Experimentally, unstrained NbYO4 (C2/c) has an optical gap of 4.4 eV (luminescence excitation spectrum). evGW0@r2SCAN gives NbYO4 [P2/c, monoclinic] (at the lattice parameters of InNbO4) a computed energy band gap of 5.6 eV. optB86b-vdW predicts that Au3Rh2IrFe6 [C2/m, monoclinic] has a D(E) averaged from about 0.4 eV below to about 0.4 eV above E_F of 0.851 states/eV per atom, a spin polarization near E_F of -35.97 % and a maximum local spin moment of 2.910 Bohr magnetons. PBEsol predicts that MoAlB4 [P6/mmm] (-2.4% uniaxial strain along [1-100], other dimensions held) has a D(E) averaged from about 0.2 eV below to about 0.2 eV above E_F of 0.364 states/eV per atom, a ΔE vs. the undeformed cell of 9.487 meV/atom and a stress along the uniaxial loading direction (positive for tension) of -15.14 GPa. PBEsol predicts that AlAgKF6 [C2, monoclinic] has a D(E) averaged from about 0.2 eV below to about 0.2 eV above E_F of 0.704 states/eV per atom, a G_Hill of 13.15 GPa, a Hill-averaged Young's modulus of 34.64 GPa, a Poisson's ratio (Voigt–Reuss–Hill average) of 0.317, a longitudinal wave velocity of the polycrystalline aggregate of 3.829 km s⁻¹ and a speed of sound (shear waves, polycrystal) of 1.982 km s⁻¹. LDA gives NaNCO [R3m, rhombohedral] (under 7.5 GPa pressure) a CBM effective mass of 0.61 m_e. LDA predicts that Zn4Cu2Cd [I4/mmm, tetragonal] has a D(E) averaged from about 0.2 eV below to about 0.2 eV above E_F of 0.300 states/eV per atom. Experiment gives InCuS2 (I-42d) a Debye temperature of 264 K (bulk). vdW-DF2 gives CuAu-type InCuS2 a Debye temperature from elastic constants of 263.7 K. PBEsol predicts that LaYO3 [R-3] (remark: without LO-TO splitting) has a maximum zone-center phonon frequency (no LO-TO splitting) of 547 cm⁻¹. r²SCAN gives Ca2CuAl3 [R-3m] a ρ_0λ along c of 16.10 10⁻¹⁶ Ω m². r²SCAN predicts that RhMgKCl6 [P312, trigonal] (at the lattice parameters of RbMgRhCl6) has a lowest zone-center optical phonon frequency (negative if imaginary) of 65.15 cm⁻¹, an average electronic part of the relative permittivity of 2.889, a long-wavelength refractive index n_∞ averaged over polarisation directions of 1.700 and an optical anisotropy Δn (n_e − n_o) of -0.193. PBEsol0 predicts that ScZn2LiSe4 [I-42m, tetragonal] has a computed energy band gap of 3.8 eV. PET-OMAD-S+D3(BJ) (machine-learned potential) gives TaLi3SSe3 [R3m, rhombohedral] (remark: doubtful: it relaxed to a cell whose proportions differ from the given one's by over 8%) a ΔE_f of -0.9 eV per atom.